Computed values

Ga4Au6SrBa (space group No. 191) was studied in r2SCAN+D4 (remark: doubtful: it includes the strain energy of another functional's geometry), where its energy of mixing from SrAu3Ga2 and BaAu3Ga2 in the P6/mmm structure equals 5.582 meV/atom.